Computed values

compound; system; functional; remark; Si-Cl distance in the transition state (breaking bond) [Å]; magnitude of the transition state's imaginary frequency (rigid slab) [cm-1]; net Bader charge on the adsorbate in the transition state [e]; zero-point correction to the forward barrier [eV]
the reaction Si2Cl6* → SiCl2SiCl3* + Cl* on Si-terminated PtSi(011) (axes b < a < c) precovered with 3.8 CH3 per nm²; 1.58 nm² cell; rev-vdW-DF2; DFT didn't follow the whole path; 2.10; 61; -0.31; -0.02